Crystal  Space group  Case  Theory  Vacuum work function [eV]
CoCuAl2  Fm-3m  (110) surface, 6.1 Å film  r2SCAN+rVV10  4.80
(110) CuIn2Pd3 surface  No. 123  9.2 Å thin film  BEEF-vdW  4.74
(110) Fe4NiPt3 surface  No. 123  3.8 Å thin film  PBEsol+SOC  5.01
niobium ditelluride  -  In incorporated on the Nb sublattice (In_Nb) in a sheet, site fraction 1/12  r2SCAN+rVV10  5.22